First-principles data

Formula  Case  Method  Remark  out-of-plane ΔP at 1 MV/cm (softer polarity) [μC/cm2]  Capacitive energy density at 1 MV/cm (E ⊥ film plane, softer bias direction) [J/cm³]
perovskite polymorph of KNbO₃  (110) film at +2% biaxial strain, space group Cm, pseudocubic axes a ≤ b, single domain at 0 K and fixed strain  r2SCAN+rVV10 with PBEsol's Born charges and ε∞  this method missed its lab check; functionals give different space groups; the cell is polar, so this may be a frozen ferroelectric's response; one mode may be slightly unstable; r2SCAN+rVV10 missed a lab check of how strain shifts anatase's soft mode  3.68  1.86
perovskite-phase SrTiO₃ with Ba occupying 4 of the Sr sites in 8 formula units  one quasi-random cell, (111) film at 0% biaxial strain, space group Cc, pseudocubic axes a ≤ b ≤ c, single domain at 0 K and fixed strain  GGA-PBEsol  the same calculation in r2SCAN+rVV10 missed its lab check; for one orientation of the dopants; seems to include a switch that may be irreversible; the cell is polar, so this may be a frozen ferroelectric's response; r2SCAN+rVV10 missed a lab check of how strain shifts anatase's soft mode; omits the quantum motion that keeps real SrTiO3 non-polar  46.36  4.06